r²SCAN gives the (111) surface of nickel silicide (Ni7Si) (No. 225) a surface energy of 2.04 J/m2. r²SCAN gives the (101) surface of scandium hafnium nitride (ScHfN2) (No. 12) a surface energy of 1.63 J/m2. r²SCAN+rVV10 gives the (001) surface of calcium zinc phosphide (Ca2ZnP2) (No. 36) a surface energy of 1.01 J/m2. r²SCAN predicts that the (331) surface of ordered Ga0.75Al0.25P (No. 215) (remark: may be polar) has a surface energy of 1.20 J/m2.